Computed values

rhombohedral diantimony tritelluride, Sn_Sb by DD-RSH-CAM -> r_min(Sn–Te), charge state q = -1 3.06 Å, off-center distance of the Sn dopant, charge state -1 0.03 Å
ZnTe (F-43m), Sn on Zn's site by HSE06 -> r_min(Sn–Te), charge state q = +2 2.77 Å, off-center distance of the Sn dopant, charge state +2 0.05 Å, r_min(Sn–Te), charge state q = +1 2.86 Å, off-center distance of the Sn dopant, charge state +1 0.02 Å, r_min(Sn–Te), charge state q = 0 2.86 Å, off-center distance of the Sn dopant, charge state 0 1.74 Å